Computed values

Q: What does PBEsol ΔSCF on r²SCAN+rVV10 geometries give for a surface In atom (bonded to 3 P, and to Br of the adsorbate; 0.2 Å below the adsorbate-free surface's top heavy atom) beside reacted HBr (split into Br (on In) and H (on P)) on bare InP(110) surface (coverage 0.68 per nm²) (remark: its lab check passed, but had no case like this; its calibration, in a metal, may not carry over; other products may be lower)?
A: The In 3d5/2 core-electron binding energy (CEBE) from the adsorbate-free substrate's vacuum level on a scale anchored to one measured line is 448.84 eV.

Task: estimate the r²SCAN ΔSCF on r²SCAN+rVV10 geometries result for a surface In atom (bonded to 4 O, and to C of the adsorbate; 1.4 Å below the adsorbate-free surface's top heavy atom) beside reacted CO (turned into CHO2 (with OH from the slab, on In and Zn)) on a-InGaZnO4 with OH coverage of 6.9 nm⁻² (coverage 0.86 per nm²) (remark: its lab check passed, but had no case like this; one small patch, and a learned potential made the glass; the surface is metastable, as it has a lower form; its calibration, in a metal, may not carry over; other products may be lower).
Answer: In 3d5/2 core-electron binding energy (CEBE) from the adsorbate-free substrate's vacuum level on a scale anchored to one measured line 449.61 eV

Task: estimate the r²SCAN ΔSCF on r²SCAN+rVV10 geometries result for an In atom (in C2H6InO3; bonded to 2 C, and to O of the surface) of the adsorbed product of the step O-InMe2* + O3 → O-InMe(CH2-OOOH)* (earlier: InMe3 binds at O-H and loses Me as CH4) on α-cristobalite SiO2(101) with 4.9 single silanols per nm² (coverage 0.61 per nm²) (remark: its lab check passed, but had no case like this; its calibration, in a metal, may not carry over; the product may have lower forms).
Answer: In 3d5/2 core-electron binding energy (CEBE) from the adsorbate-free substrate's vacuum level on a scale anchored to one measured line 450.78 eV

Task: estimate the r²SCAN ΔSCF on r²SCAN+rVV10 geometries result for a surface In atom (bonded to 5 O, and to O of the adsorbate; 0.9 Å below the adsorbate-free surface's top heavy atom; one of 2 alike) beside reacted acetylacetone (enol) (split into C5H7O2 (on In) and H (on O)) on bare (111) surface of cubic bixbyite In2O3 (coverage 0.56 per nm²) (remark: its calibration, in a metal, may not carry over; other products may be lower).
Answer: In 3d5/2 core-electron binding energy (CEBE) from the adsorbate-free substrate's vacuum level on a scale anchored to one measured line 449.51 eV

Q: What does RPBE ΔSCF on r²SCAN+rVV10 geometries give for an In atom (in CH3In; bonded to C, and to 3 Ru of the surface) of reacted InMe3 (split into CH3In (on Ru) and 2 × CH3 (on Ru)) on clean Ru(0001) surface (coverage 0.99 per nm²) (remark: its lab check passed, but had no case like this; its calibration, in a metal, may not carry over; other products may be lower)?
A: The In 3d5/2 BE (vs. E_F, one-point calibration to experiment) is 443.74 eV.

Task: estimate the PBEsol ΔSCF on r²SCAN+rVV10 geometries result for the bare In0.5Ga0.5As(110) surface (remark: its lab check passed, but had no case like this; the alloy is an ordered stand-in; its calibration, in a metal, may not carry over).
Answer: indium 3d5/2 ionisation energy (interior line, approx. 4 Å below the surface, relative to vacuum, calibrated against a single measured line) 448.91 eV, gallium 2p3/2 ionisation energy (interior line, approx. 4 Å below the surface, relative to vacuum, calibrated against a single measured line) 1121.62 eV and arsenic 3d5/2 ionisation energy (interior line, approx. 4 Å below the surface, relative to vacuum, calibrated against a single measured line) 45.56 eV

Q: What does r²SCAN ΔSCF on r²SCAN+rVV10 geometries give for an In atom (in C2H6In; bonded to 2 C, and to 2 O of the surface) of reacted InMe3 (split into C2H6In (on O) and CH3 (on Al)) on a-Al2O3 with OH coverage of 7.2 nm⁻² (coverage 0.90 per nm²) (remark: its lab check passed, but had no case like this; one small patch, and a learned potential made the glass; the surface is metastable, as it has a lower form; its calibration, in a metal, may not carry over; other products may be lower)?
A: The In 3d5/2 core-electron binding energy (CEBE) from the adsorbate-free substrate's vacuum level on a scale anchored to one measured line is 449.77 eV.

Task: estimate the r²SCAN ΔSCF on r²SCAN+rVV10 geometries result for an In atom (bonded to 3 C, and to N of the surface) of intact adsorbed InMe3 on NH2/NH-terminated β-Si3N4(0001) with 6.0 NH2 nm⁻² and 6.0 NH nm⁻² (coverage 0.67 per nm²) (remark: its lab check passed, but had no case like this; its calibration, in a metal, may not carry over).
Answer: In 3d5/2 core-electron binding energy (CEBE) from the adsorbate-free substrate's vacuum level on a scale anchored to one measured line 447.66 eV

Task: estimate the r²SCAN ΔSCF on r²SCAN+rVV10 geometries result for an In atom (bonded to 3 C) of gaseous trimethylindium (InMe3) (isolated molecule) (remark: its lab check passed, but lacked some of these elements; its calibration, in a metal, may not carry over).
Answer: In 3d5/2 photoelectron peak position on a vacuum-referenced binding-energy scale calibrated with one experimental line 450.49 eV

Q: What does r²SCAN ΔSCF on r²SCAN+rVV10 geometries give for an In atom (in Cl2In; bonded to 2 Cl, and to 3 Ir of the surface) of reacted InCl3 (split into Cl2In (on Ir) and Cl (on Ir)) on clean Ir(111) surface (coverage 0.98 per nm²) (remark: its lab check passed, but had no case like this; its calibration, in a metal, may not carry over; other products may be lower)?
A: The In 3d5/2 BE (vs. E_F, one-point calibration to experiment) is 443.95 eV.

Task: estimate the RPBE ΔSCF on r²SCAN+rVV10 geometries result for an In atom (bonded to O and 2 C) of gaseous isopropoxodimethylindium (InMe2(OiPr)) (isolated molecule) (remark: its lab check passed, but lacked some of these elements; its calibration, in a metal, may not carry over).
Answer: In 3d5/2 photoelectron peak position on a vacuum-referenced binding-energy scale calibrated with one experimental line 450.58 eV

Q: What does r²SCAN ΔSCF on r²SCAN+rVV10 geometries give for an In atom (bonded to 2 C and Cl) of gaseous chlorodimethylindium (InMe2Cl) (isolated molecule) (remark: its lab check passed, but lacked some of these elements; its calibration, in a metal, may not carry over)?
A: The In 3d5/2 photoelectron peak position on a vacuum-referenced binding-energy scale calibrated with one experimental line is 451.48 eV.

Q: What does RPBE ΔSCF on r²SCAN+rVV10 geometries give for an In atom (bonded to 3 C, and to N of the surface) of intact adsorbed InMe3 on bare TiN(100) surface (coverage 0.86 per nm²) (remark: its lab check passed, but had no case like this; its calibration, in a metal, may not carry over; the hole is probably overscreened in this small cell)?
A: The In 3d5/2 BE (vs. E_F, one-point calibration to experiment) is 444.91 eV.

Q: What does r²SCAN ΔSCF on r²SCAN+rVV10 geometries give for an In atom (in CH3In; bonded to C, and to 2 Ni and 2 Si of the surface) of reacted InMe3 (split into CH3In (on Ni and Si) and 2 × CH3 (on Si)) on bare NiSi(010), in the setting Pnma, whose b is the shortest axis (coverage 0.89 per nm²) (remark: its lab check passed, but had no case like this; the thin slab distorts; the surface is metastable, as it has a lower form; its calibration, in a metal, may not carry over; other products may be lower)?
A: The In 3d5/2 BE (vs. E_F, one-point calibration to experiment) is 443.83 eV.